Computed values

## AuSnBi [F-43m]
r2SCAN+SOC results
average band velocity magnitude at EF: 6.464 10⁵ m/s

## monoclinic ZrNi3Ge2Si2 [Pm], neutral Ge monovacancy (V_Ge) (6-fold site), 32-atom cell, from the pure elements
PBEsol results
defect formation energy: 0.31 eV

## orthorhombic NbVO4 [Cmcm]
TPSS results
net spin moment: 0.33 μ_B/atom

## La2AuZnSi2 [P-6m2], (11-20) surface, 8.5 Å film
r2SCAN+SOC results
surface energy σ: 1.30 J/m²

## Fe3Ni2 [Pmna], (100) surface, 8.0 Å film
r2SCAN results
work function φ: 4.79 eV

## orthorhombic MgNi2O4 [Cmcm], neutral F at an interstitial site (F_i), 42-atom cell
PBEsol results
remark: doubtful: the cells may be in different spin or electronic states, so their differences needn't come from the stated change
N(E) within ~0.4 eV of EF: 0.465 states/eV per atom
spin polarisation near the Fermi level: 0.62 %
total spin magnetic moment of the cell: 5.537 Bohr magnetons
largest single-site spin moment (m_max): 0.742 Bohr magnetons

## triclinic Bi3Sb3S2Te7 [P1], two-dimensional (2D) nanosheet, 2 layers
HSE06+D3 results
remark: doubtful
E_vac − E_CBM: 4.11 eV

## tetragonal Mg4Rh5Ge [P4/mmm], (1 1 0) surface, 6.5 Å film
HSE06 results
N(E) within ~0.2 eV of EF: 0.575 states/eV per atom